Calculated properties

Task: estimate the hybrid DFT (HSE06) result for the C(O)-Lu(Hf) associate in baddeleyite-type HfO₂ (charge +2, spin 1/2, on the O site with 3 Hf at a mean 2.08 Å, about C1 symmetry, nucleus: Hf with 7 O at 2.08 to 2.20 Å, 2.91 Å from the atom with the most spin) (remark: the isotropic part lacks core polarization).
Answer: ¹⁷⁷Hf isotropic hyperfine parameter a_iso 19.6 MHz and ¹⁷⁷Hf anisotropic hyperfine parameter b (A∥ = a + 2b) 2.09 MHz